DFT results

When CsGdSiS4 (P212121, no. 19) is calculated with r²SCAN+rVV10 and HSE06, the largest shear thickness coupling k2 is 0.0 %, the largest clamped film e31f is 0.04 C/m² and the largest harvesting figure is 0.02 GPa.

When Ag3TiF7 (R3m, no. 160) is calculated with DFT-r2SCAN, the largest shear thickness coupling k2 is 1.9 %, the largest clamped film e31f is 0.38 C/m² and the largest harvesting figure is 1.7 GPa.

When Ca2CrVO7 (Cm, no. 8) is calculated with r²SCAN+U and HSE06, the largest shear thickness coupling k2 is 3.1 %, the largest clamped film e31f is 0.42 C/m² and the largest harvesting figure is 1.9 GPa.

When GeAs4Se8 (F-43m, no. 216) is calculated with r²SCAN+rVV10 and r²SCAN, the largest shear thickness coupling k2 is 2.2 %, the largest clamped film e31f is 0.33 C/m² and the largest harvesting figure is 0.4 GPa.

When MgS (R3m, no. 160) is calculated with DFT-r2SCAN, the largest shear thickness coupling k2 is 8.1 %, the largest clamped film e31f is 0.49 C/m² and the largest harvesting figure is 3.9 GPa.

When TbNi(SO4)(OH)3 (P212121, no. 19) is calculated with r²SCAN+U and HSE06, the largest shear thickness coupling k2 is 0.6 %, the largest clamped film e31f is 0.12 C/m² and the largest harvesting figure is 0.21 GPa.

When GaAlO3 (Pna21, no. 33) is calculated with DFT-r2SCAN, the largest shear thickness coupling k2 is 2.2 %, the largest clamped film e31f is 0.45 C/m² and the largest harvesting figure is 1.6 GPa.

We ran r²SCAN+U and HSE06 on InCrVF6 (P312, no. 149) and found that its largest shear thickness coupling k2 is 0.9 %, its largest clamped film e31f is 0.16 C/m² and its largest harvesting figure is 0.37 GPa.

When YMnO3 (P63cm) is calculated with r²SCAN+U and HSE06, the largest shear thickness coupling k2 is 0.8 %, the largest clamped film e31f is 0.34 C/m² and the largest harvesting figure is 0.72 GPa.

When TiMnCoSi (F-43m) is calculated with DFT-r2SCAN, the largest shear thickness coupling k2 is 0.7 %, the largest clamped film e31f is 0.77 C/m² and the largest harvesting figure is 1.3 GPa.

When K2Zn2Si8O19 (C2) is calculated with DFT-r2SCAN, the largest shear thickness coupling k2 is 1.5 %, the largest clamped film e31f is 0.22 C/m² and the largest harvesting figure is 0.94 GPa.

We ran DFT-r2SCAN on RbZn2(BO3)Br2 (R32, no. 155) and found that its largest shear thickness coupling k2 is 1.3 %, its largest clamped film e31f is 0.16 C/m² and its largest harvesting figure is 0.69 GPa.

When SrCaSn2O6 (Pmn21, no. 31) is calculated with DFT-r2SCAN, the largest shear thickness coupling k2 is 0.5 %, the largest clamped film e31f is 0.26 C/m² and the largest harvesting figure is 0.52 GPa.

We ran r²SCAN+rVV10 and r²SCAN on CuGaSnSe4 (I-4, no. 82) and found that its largest shear thickness coupling k2 is 1.0 %, its largest clamped film e31f is 0.18 C/m² and its largest harvesting figure is 0.32 GPa.

We ran DFT-r2SCAN on Mg3Ga2S6 (R3, no. 146) and found that its largest shear thickness coupling k2 is 2.9 %, its largest clamped film e31f is 0.29 C/m² and its largest harvesting figure is 1.2 GPa.

When wurtzite-stannite Ag2ZnGeS4 is calculated with DFT-r2SCAN, the largest shear thickness coupling k2 is 3.8 %, the largest clamped film e31f is 0.38 C/m² and the largest harvesting figure is 1.9 GPa.

We ran DFT-r2SCAN on MgHfO3 (R3c, no. 161) and found that its largest shear thickness coupling k2 is 2.8 %, its largest clamped film e31f is 0.91 C/m² and its largest harvesting figure is 5.7 GPa.

We ran DFT-r2SCAN on CdZn4O5 (I-4m2, no. 119) and found that its largest shear thickness coupling k2 is 20.0 %, its largest clamped film e31f is 1.21 C/m² and its largest harvesting figure is 15.1 GPa.

We ran DFT-r2SCAN on K2Pb2O3 (I213, no. 199) and found that its largest shear thickness coupling k2 is 0.0 %, its largest clamped film e31f is 0.02 C/m² and its largest harvesting figure is 0 GPa.

When BaAg2SiSe3S (P1, no. 1) is calculated with r²SCAN+rVV10 and r²SCAN, the largest shear thickness coupling k2 is 1.5 %, the largest clamped film e31f is 0.24 C/m² and the largest harvesting figure is 0.52 GPa.

We ran r²SCAN+rVV10 and r²SCAN on CdZnTe2 (Cm, no. 8) and found that its largest shear thickness coupling k2 is 0.2 %, its largest clamped film e31f is 0.08 C/m² and its largest harvesting figure is 0.1 GPa.

We ran r²SCAN+U and HSE06 on BaMnSnF6 (P3, no. 143) and found that its largest shear thickness coupling k2 is 10.2 %, its largest clamped film e31f is 1.50 C/m² and its largest harvesting figure is 8.4 GPa.

When Zn2Ga2O5 (R3m, no. 160) is calculated with DFT-r2SCAN, the largest shear thickness coupling k2 is 0.6 %, the largest clamped film e31f is 0.30 C/m² and the largest harvesting figure is 0.9 GPa.

We ran DFT-r2SCAN on La2WO6 (P212121, no. 19) and found that its largest shear thickness coupling k2 is 1.3 %, its largest clamped film e31f is 0.66 C/m² and its largest harvesting figure is 2.2 GPa.